Computed values

DD-r2SCAN gives a vacancy of Si in β-Si3N4 [P63/m] (net spin 2 μB at charge 0 and 1 μB at charge -1) (remark: such barriers missed their lab check, and real ones can be far lower) a Marcus hole-capture barrier, q = -1 of 0.23 eV.

ωB97M-V//ωB97X-D3(BJ) gives the gas-phase dissociative ionization e⁻ + GaMe(PH3) → GaMe + PH3⁺ + 2 e⁻ (remark: not checked against measurements) a thermodynamic threshold (T = 0 K) of 9.94 eV.